Simulation summary

Pd3Au13 (Amm2) by r2SCAN => closest Pd–Au contact distance 2.84 Å, NN Au–Au separation 2.85 Å
CsTlZnI4 (P2_1/m) by r²SCAN+rVV10 => closest Zn–I contact distance 2.59 Å, closest Tl–I contact distance 3.45 Å, closest Cs–I contact distance 3.75 Å
Ca3SbP (Pmmn) by r²SCAN+rVV10 => closest Ca–P contact distance 2.88 Å, closest Ca–Sb contact distance 3.02 Å
FeRh2Pt5 (Fmmm) by r2SCAN => closest Fe–Rh contact distance 2.72 Å, NN Pt–Pt separation 2.73 Å, closest Fe–Pt contact distance 2.74 Å